Computed values

Within SOGGA, Sb substituting for Co in cobalt carbide (Co2C) (Pnnm, #58) (1 in 16) is found to have an electronic density of states near the Fermi level (within about 0.4 eV) of 0.857 states/eV per atom.
intermetallic MoRu4Co(11-20) (P-6m2, #187) (6.7 Å film) was studied in r²SCAN, where its electron work function equals 4.31 eV.
Within PBEsol, titanium indium antimonide (Ti5In2Sb) (I4/mmm, #139) is found to have a C33 of 166.0 GPa, a C44 of 92.87 GPa, a ν (Hill average) of 0.275, a polycrystalline longitudinal sound velocity of 5.423 km/s, an aggregate shear-wave velocity VS of 3.019 km/s and a Debye temperature (elastic) of 383.4 K.
Se substituting for Br in cesium molybdenum bromide (Cs2MoBr6) (Fm-3m, #225) (1 in 24) was studied in r²SCAN (remark: doubtful: the cells may differ in a second way, such as a distortion that only some of them made, so their differences needn't come from the stated change), where its ΔE_sub equals 0.89 eV.
Within r²SCAN, Mg5S9SbZn3 (P1, #1) (far pair) is found to have a theoretical gap between the highest occupied and lowest unoccupied levels of 0.836 eV.
Within HSE03, the (010) surface of Fe2Co2Al7 (C2/m) (11.1 Å film) (remark: doubtful: it includes the strain energy of another functional's geometry) is found to have a surface energy γ of 1.84 J m⁻².
Within BEEF-vdW, intermetallic MgPd2Ga (Fm-3m, #225) is found to have an electronic density of states near the Fermi level (within about 0.4 eV) of 0.403 states/eV per atom.
Within r²SCAN, intermetallic Nb3W2Mo3 (P-1, #2) is found to have a formation energy from the elements of -0.12 eV per atom.
Within LDA, AgInSeTe (P21, #4) (remark: doubtful: it includes the strain energy of another functional's geometry) is found to have a mixing enthalpy with respect to P21 AgInTe2 and P21 AgInSe2 of 7.270 meV atom⁻¹.
A neutral As-on-Zr antisite in HfZrTi2As2 (I4mm) (30-atom cell, from the pure elements) was studied in r²SCAN+SOC (remark: doubtful: it includes the strain energy of another functional's geometry), where its formation energy E_f equals 3.70 eV.
The (010) face of calcium scandium hafnium arsenide (Ca3Sc2HfAs6) (C2/m, #12) (5.9 Å film) was studied in optPBE-vdW, where its electron work function equals 4.18 eV.
The (100) surface of BaZn2AlSn (I4mm) (9.2 Å film) was studied in rMS-RPBEl, where its theoretical VBM–CBM gap equals 0.00 eV.